Formula	Symmetry	Functional	Spin-orbit split-off energy Δ_SO (r2SCAN) [eV]	VB-edge spin splitting Δ_v from r2SCAN [meV]	r2SCAN Rashba coefficient α_R at the valence band maximum [eV Å]	r2SCAN spin splitting at the conduction band minimum [meV]	Valley splitting Δ_v of the valence band edge at the r²SCAN level [meV]
GaCaGeH	P3m1	r²SCAN with spin-orbit coupling	0.186	0.000	0.01	4	0.000